ZrH contact to 3C-SiC(110) by r2SCAN with HSE06 band edges (remark: this method failed its lab check) -> electron barrier height 0.66 eV, hole barrier height 1.56 eV
C54-TiSi₂(111) on Si(001) with an chlorine interstitial at the interface, 1.12 × 10¹⁴ atoms per square centimeter by HSE06 (remark: another sort of site lies lower; a lone dopant may differ; an idealized interface; the same calculation in r2SCAN failed its lab check) -> electron Schottky barrier height 0.55 eV, p-type Schottky barrier height 0.60 eV